formula	space group	system	theory	remark	energy of formation [eV]
BaThP2O8	C2/c, monoclinic	V(O)^{×} defect (site 1 of 4), 48-atom cell, chemical potentials of the pure elements	HSE06	doubtful: it includes the strain energy of another functional's geometry	4.76
Zr4SiC2	P2_1/m, monoclinic	C(i)^{×} defect, 28-atom cell, chemical potentials of the pure elements	HSE06	doubtful: it includes the strain energy of another functional's geometry	0.47
Na2CdSnO4	P2/m, monoclinic	Na(Sn)^{×} defect, 32-atom cell, chemical potentials of the pure elements	SevenNet-l3i5 (machine-learned potential)	-	4.63
VMo2TaS8	P3m1, trigonal	v(S)^{×} defect (site 6 of 8), 36-atom cell, chemical potentials of the pure elements	HSE06+D3(BJ)	doubtful: it includes the strain energy of another functional's geometry	3.52
Ag5Al3	Cm, monoclinic	V(Al)^{×} defect (next to 8 Ag and 4 Al), 32-atom supercell, Ag-rich conditions	PET-OMAD-S (machine-learned potential)	-	0.71
CaLaN4	C2	neutral H interstitial, 24-atom cell, from the pure elements	r2SCAN+SOC	doubtful: it includes the strain energy of another functional's geometry	0.66
InAs	-	H(i)^{×} defect, 32-atom supercell, As-rich conditions	MACE-MPA-0 (machine-learned potential)	-	1.24
YCu2Bi2Te2O4	I4/mmm, tetragonal	Cu(Te)^{×} defect, 33-atom cell, chemical potentials of the pure elements	SevenNet-0 (machine-learned potential)	doubtful: it includes the strain energy of another functional's geometry	1.52
Ba3SeO6	R-3	neutral O vacancy, 30-atom cell, from the pure elements	HSE06	doubtful: it includes the strain energy of another functional's geometry	3.00
RbGaPH	P3m1, trigonal	V(H)^{×} defect, 36-atom cell, chemical potentials of the pure elements	SevenNet-l3i5 (machine-learned potential)	-	0.24
LaIrAuAl5	Imm2	neutral Au-on-Ir antisite, 32-atom cell, from the pure elements	PET-OMAD-S (machine-learned potential)	-	0.96
Ga2AlP3	Pm, monoclinic	V(Al)^{×} defect (site 2 of 2), 24-atom cell, chemical potentials of the pure elements	PBEsol	-	4.64
GaAl6P4As3	Imm2	neutral Ga-on-P antisite (site 2 of 2), 28-atom cell, from the pure elements	LDA	doubtful: it includes the strain energy of another functional's geometry	3.34
In2GaBP4	Pm, monoclinic	V(P)^{×} defect (site 1 of 4), 32-atom cell, chemical potentials of the pure elements	r2SCAN+D4	-	0.80
ordered Ba0.5Sr0.25Ca0.25	P4mm, tetragonal	Ba(Ca)^{×} defect, 32-atom cell, chemical potentials of the pure elements	r2SCAN	-	0.05
La4SnSbSe2	P2/m, monoclinic	V(Sn)^{×} defect, 32-atom cell, chemical potentials of the pure elements	PBEsol	-	2.25
Mg3In2SnO8	Cm, monoclinic	V(Mg)^{×} defect (site 1 of 3), 28-atom cell, chemical potentials of the pure elements	PBEsol	-	8.73
Zr2RhPt3Si4	P-4m2, tetragonal	V(Rh)^{×} defect, 40-atom cell, chemical potentials of the pure elements	HSE06	doubtful: it includes the strain energy of another functional's geometry	3.07
ZrIrRhIn	I-4m2, tetragonal	V(Rh)^{×} defect, 32-atom cell, chemical potentials of the pure elements	r2SCAN	-	1.65
Y2MnPt3Si4	P-4m2, tetragonal	V(Pt)^{×} defect (4-fold site), 30-atom cell, chemical potentials of the pure elements	mBEEF	doubtful: it includes the strain energy of another functional's geometry	1.76
Cr3As	Pm-3n, cubic	H(i)^{×} defect, 32-atom cell, chemical potentials of the pure elements	LDA	doubtful: it includes the strain energy of another functional's geometry	0.40
YCoAl5	P4/mmm	neutral Al-on-Co antisite, 28-atom cell, from the pure elements	PBEsol	-	2.66
Sn6GeSi3	R3m	neutral Si vacancy (next to 3 Si and 1 Sn), 30-atom cell, from the pure elements	PBEsol	doubtful: it relaxed to a cell whose proportions differ from the given one's by over 8%	1.44
Cd5HgSSe5	R3	neutral H interstitial, 24-atom cell, from the pure elements	r2SCAN+D4	doubtful: it includes the strain energy of another functional's geometry	1.55
Rb2UO4	I4/mmm, tetragonal	V(U)^{×} defect, 35-atom cell, chemical potentials of the pure elements	MACE-MPA-0 (machine-learned potential)	-	19.58
TiW2NbO8	Pmmm, orthorhombic	V(W)^{×} defect (site 2 of 2), 36-atom cell, chemical potentials of the pure elements	r2SCAN	-	-0.55
SnAl2O4	Ama2, orthorhombic	Cu(i)^{×} defect, 42-atom cell, chemical potentials of the pure elements	r2SCAN	-	3.15
Ni6In2C	Fm-3m	neutral C vacancy, 36-atom cell, from the pure elements	HSE06	doubtful: it includes the strain energy of another functional's geometry	0.59
ordered InP0.75As0.25	P3m1, trigonal	V(In)^{×} defect (site 4 of 4), 32-atom cell, chemical potentials of the pure elements	r2SCAN+D3(BJ)	-	4.53
TaW3S7Se	Pm, monoclinic	Cu(i)^{×} defect, 24-atom cell, chemical potentials of the pure elements	rVV10	-	0.19
InGa5As5Sb	Pm, monoclinic	V(Ga)^{×} defect (site 2 of 5), 24-atom cell, chemical potentials of the pure elements	AM05	doubtful: it includes the strain energy of another functional's geometry	2.97
Y3PdIn5	P31m, trigonal	V(In)^{×} defect (12-fold site), 27-atom cell, chemical potentials of the pure elements	r2SCAN	-	1.75